According to r2SCAN, La2Au4InAl3 (space group P-4m2) has a La 5d orbital occupancy per atom of 2.1, a band center ε_5d − EF of occupied La states of -2.28 eV, a La 4f orbital occupancy per atom of 0.1, a band center ε_4f − EF of occupied La states of -1.92 eV, an Au 5d orbital occupancy per atom of 9.5 and a band center ε_5d − EF of occupied Au states of -5.24 eV. According to r2SCAN, ZnCuPtNb (space group F-43m) has a DOS at EF with SOC of 0.20 per eV per atom and a SOC-corrected cohesive energy of 4.57 eV per atom. At the r2SCAN level, InZrHfMg (space group P4/nmm) shows a width of the hyperbolic region of 0.00 eV and an average imaginary part of the interband relative permittivity (800–2500 nm) of 44. At the r2SCAN level, CoCuFrS2 (space group I-4m2) shows an abs(m_spin) on Co (SOC) of 2.18 μ_B. At the r2SCAN level, CsLi(NH2)2 (space group P6222) shows a B/G of 2.16, a longitudinal wave velocity of 3.33 km/s, a shear wave velocity of 1.78 km/s, an average sound velocity of 1.99 km/s, a Debye temperature θD of 259 K and a κL,min of 0.73 W m-1 K-1. At the r2SCAN+rVV10 level, C4H10N16O8 (space group P-1) shows an elastic constant C24 of -0.1 GPa, an elastic constant C25 of 1.9 GPa, an elastic constant C26 of 0.6 GPa, an elastic constant C34 of 16.4 GPa, an elastic constant C35 of 4.2 GPa and an elastic constant C36 of -0.5 GPa. At the r2SCAN level, SrCr6S8 (space group R-3) shows a Cr–S nearest-neighbor distance of 2.33 Å and a Sr–S nearest-neighbor distance of 2.91 Å. At the r2SCAN+U level, NaCuCrCl6 (space group C2) shows an E_hull of 27 meV per atom and a calculated density of 2.87 g cm⁻³. According to r2SCAN+rVV10, La4CBi2 (space group I4/mmm) has an ε′(633 nm) of 9.5 and an imaginary part of the dielectric function at 633 nm of 9.1. At the r2SCAN level, Ga2CrTi8 (space group Immm) shows a volume of 16.4 Å³ per atom. According to r2SCAN, ScRhBi2 (space group P4/nmm) has a plasma frequency ωp of 4.46 eV, an rms electron group velocity at EF of 6.21 ×10⁵ m/s, a λ × ρ0 of 17.9 ×10⁻¹⁶ Ω m², a lowest plasma frequency ωp of 3.32 eV, a largest principal plasma frequency of 4.93 eV and a product of resistivity and electron mean free path along the most favourable axis of 15.2 ×10⁻¹⁶ Ω m². At the r2SCAN+U level, AlCoMg14O16 (space group Pmmm) shows an elastic constant C11 of 310 GPa, an elastic constant C12 of 101 GPa, an elastic constant C13 of 97.8 GPa, an elastic constant C22 of 307 GPa, an elastic constant C23 of 96.9 GPa and an elastic constant C33 of 312 GPa.